{"formula": "C₂₀H₃₂MnN₆O₁₂", "sg": "#2", "xc": "r2SCAN+rVV10 shifted to the HSE06 gap", "real part of the refractive index at 589 nm with the electric field 22° off the a axis": 1.47, "n (λ = 589 nm, E at 50° to b)": 1.66, "refractive index at 589 nm at 45° to the c axis": 1.77}
{"formula": "CaBi3O6", "sg": "R-3", "xc": "DFT (r2SCAN)", "Im ε_inter at ħω = 3 eV": 1.1, "Im ε_inter at ħω = 5 eV": 5.6}